Calculated properties

Calculations on an O atom (bonded to 4 In at 2.13 to 2.37 Å) in amorphous indium zinc oxide with an atomic In:Zn ratio of 5:1 (pristine, quenched model 7) with LAK on r²SCAN geometries (remark: such values missed their lab check; a learned potential made the glass) yield a quadrupole coupling C_Q of ¹⁷O of 1.82 MHz.

Calculations on gaseous AsCl2(OtBu) (name: (tert-butoxy)dichloroarsine) with binary-encounter-Bethe (BEB) theory on G0W0 levels//ωB97X-D3(BJ) (remark: this method missed its lab check) yield a peak total electron-impact ionization cross section of 23.5 Å².

With rev-vdW-DF2, we obtain for an ordered monolayer of the alkyne C10H18 (R-C≡CH → RCC* + ½ H2, R = octyl) on (111) face of bare nickel (grafting density 3.85 molecules/nm², 1 per simulation cell) (remark: not checked against measurements) a reaction energy per molecule (from the uncoated surface and the gas, negative if favourable) of -2.48 eV, a reaction energy per area (from the uncoated surface and the gas, negative if favourable) of -9.5 eV/nm² and a work function of the uncoated surface of 5.37 eV.

Calculations on the band of the Si-O stretch of OH bonded to Si (mixed with the bend of OH bonded to Si; motion of the slab's own bonds; 5 modes per cell) at the reacting site before the step O-SiMe3* + AlMe3 → O-AlMe2* + SiMe4 (earlier: SiMe3(NMe2) binds at O-H and loses NMe2 as HNMe2) on hydroxylated (101) face of α-cristobalite SiO₂ with 4.9 OH nm⁻² present as single silanols (computational cell 1.6 nm² in area) with PBEsol (remark: not checked against measurements; rough, from few k-points) yield an infrared intensity (per cell, summed over both in-plane directions) of 490 km/mol.

Calculations on F at the (21-31) twin boundary in hcp Ru (one solute atom per 0.93 nm²) with PBEsol (remark: only its sign in r2SCAN was checked against measurements) yield a Rice-Wang change in the work of separation per solute atom (negative if embrittling) (solute left where the cleavage finds it) of -3.29 eV.

Calculations on the titanium–vacancy complex (TiMg–VO) in magnesium oxide (charge +1, spin 1/2, about C2v symmetry, nucleus: O with 1 Ti at 2.01 Å and 5 Mg at 2.14 to 2.22 Å, 2.01 Å from the atom with the most spin, mean of 2 alike) with HSE06 yield a net p spin on the atom (in its PAW sphere) of -0.011 electrons.

With LDA, we obtain for the ZrSSe/SnSe₂ heterobilayer (ZrSSe on top, ordered Se-Zr-S from the bottom) at the midpoint between the AbC AcB and AbC BaC stackings (anion positions in capital letters, lowest plane first, strained to remove the lattice mismatch) (remark: not checked against measurements) an energy relative to AbC AcB stacking of 5.58 meV per unit cell, an interlayer spacing between the facing atomic planes of 2.984 Å and an electrostatic potential step (vacuum above minus below) of 10.3 mV.

With HSE06, we obtain for interstitial H near the interface of SiO2 on relaxed Si0.5Ge0.5(001) (1.0 Å deep in a-SiO₂ from interface 2, 1 Ge + 1 Si bonded in charge state +1, 1 Si bonded in charge state -1) (remark: one site in one model; this method missed its lab check; includes rebonding) a mass-weighted displacement ΔQ between the charge states (+1/-1) of 8.2 amu^½ Å.